Calculated properties

formula  space group  functional  imaginary part of the interband dielectric function at 3 eV  imaginary part of the interband dielectric function at 5 eV
Sc<sub>3</sub>PtGaAl<sub>2</sub>Ge<sub>2</sub>  Amm2  DFT-r2SCAN  16  9.4
NbRh<sub>5</sub>Pt<sub>6</sub>  Immm  DFT-r2SCAN  18  6.1